Relaxed structures from a DFT study of a free-standing (110) film of 8 cation layers cut from polar orthorhombic (Pca21) HfO2; polar axis c, with 3 H2O taken up on each face per 36 Å² cell

They can include metastable forms, forms that only their symmetry keeps from distorting, and reference structures, such as a clean host or a free molecule. Many lattices were held, and may come from another functional. Learned potentials proposed many of the starting structures, and made any amorphous part.

A film (12 H, 16 Hf and 38 O atoms), relaxed in r2SCAN+rVV10:
66
Lattice="5.0381 0 0 0 7.2419 0 0 0 31.7" pbc="T T F"
H 1.06 7.113 7.002
H 2.196 2.915 7.129
H 0.28 1.944 7.675
O 0.772 0.342 7.786
O 0.091 2.921 7.789
H 4.105 3.01 7.845
O 2.637 3.019 7.976
H 4.277 5.306 8.547
H 3.124 1.377 8.658
O 4.949 5.239 9.236
O 3.146 0.697 9.357
Hf 1.296 3.535 9.546
O 2.366 5.339 9.637
Hf 1.238 7.034 9.706
O 0.601 1.716 10.208
O 3.07 3.171 10.623
Hf 3.721 5.155 11.171
Hf 3.797 1.424 11.294
O 5.019 6.803 11.415
O 0.501 4.08 11.469
O 2.511 7.019 11.553
O 5.022 1.742 12.948
O 3.016 4.615 12.972
O 2.502 1.893 13.075
Hf 1.241 0.045 13.196
Hf 1.213 3.549 13.307
O 0.512 5.49 13.816
O 3.045 6.983 14.281
Hf 3.741 1.687 14.786
Hf 3.742 5.185 14.906
O 4.998 3.361 15.03
O 0.531 0.629 15.124
O 2.476 3.494 15.162
O 3.054 1.14 16.607
O 4.999 5.516 16.558
O 2.477 5.65 16.694
Hf 1.22 3.823 16.817
Hf 1.229 0.089 16.943
O 0.525 2.027 17.442
O 3.016 3.515 17.91
Hf 3.734 5.469 18.395
Hf 3.775 1.734 18.542
O 5.031 7.107 18.643
O 2.514 0.054 18.791
O 0.459 4.364 18.757
O 5.036 1.945 20.199
O 2.949 4.986 20.203
O 2.518 2.208 20.337
Hf 1.295 0.343 20.45
Hf 1.213 3.831 20.551
O 0.528 5.847 21.105
O 3.029 0.056 21.654
O 4.867 3.678 22.017
Hf 3.742 1.991 22.093
Hf 3.822 5.454 22.09
O 0.614 1.065 22.409
O 2.404 3.822 22.484
H 0.726 0.493 23.177
H 1.82 3.765 23.298
O 4.277 5.946 23.97
O 3.614 1.788 24.091
H 3.995 6.733 24.453
H 2.934 2.192 24.64
H 0.216 2.968 24.557
O 0.912 3.636 24.698
H 0.416 4.476 24.695

A film (12 H, 16 Hf and 38 O atoms), relaxed in r2SCAN+rVV10:
66
Lattice="5.0381 0 0 0 7.2419 0 0 0 31.8" pbc="T T F"
H 1.076 7.119 7.006
H 2.205 2.918 7.132
H 0.289 1.946 7.681
O 0.782 0.343 7.791
O 0.101 2.923 7.795
H 4.114 3.012 7.85
O 2.646 3.022 7.98
H 4.29 5.309 8.551
H 3.135 1.38 8.662
O 4.96 5.241 9.241
O 3.158 0.699 9.361
Hf 1.307 3.537 9.55
O 2.378 5.341 9.64
Hf 1.25 7.036 9.71
O 0.612 1.718 10.212
O 3.083 3.174 10.627
Hf 3.732 5.158 11.175
Hf 3.809 1.426 11.297
O 5.031 6.806 11.419
O 0.513 4.083 11.474
O 2.523 7.02 11.557
O 5.034 1.744 12.953
O 3.028 4.617 12.977
O 2.514 1.896 13.078
Hf 1.254 0.047 13.201
Hf 1.225 3.551 13.313
O 0.526 5.493 13.822
O 3.06 6.986 14.283
Hf 3.753 1.69 14.789
Hf 3.753 5.187 14.91
O 5.01 3.364 15.037
O 0.545 0.633 15.128
O 2.488 3.494 15.165
O 3.068 1.139 16.609
O 5.012 5.521 16.563
O 2.49 5.653 16.692
Hf 1.233 3.825 16.823
Hf 1.24 0.09 16.949
O 0.54 2.028 17.45
O 3.04 3.518 17.901
Hf 3.749 5.47 18.393
Hf 3.783 1.734 18.543
O 0.001 7.113 18.657
O 2.52 0.05 18.789
O 0.485 4.377 18.765
O 0.007 1.969 20.198
O 2.977 4.966 20.201
O 2.529 2.215 20.33
Hf 1.306 0.353 20.451
Hf 1.217 3.826 20.569
O 0.569 5.841 21.128
O 3.077 0.069 21.581
Hf 3.754 2.003 22.091
O 4.899 3.684 22.085
Hf 3.831 5.467 22.064
O 0.619 1.064 22.393
O 2.441 3.818 22.459
H 1.03 0.85 23.238
H 1.892 3.954 23.286
O 3.256 1.506 23.976
O 3.901 5.955 24.02
H 3.735 6.892 24.243
H 0.53 5.148 24.613
H 3.13 2.111 24.711
O 1.353 4.629 24.697
H 2.085 5.26 24.794
